{"compound": "Cs1 S8 W4", "space_group": "P-1", "method": "DFT-r2SCAN", "net magnetization [μB per atom]": 0.0}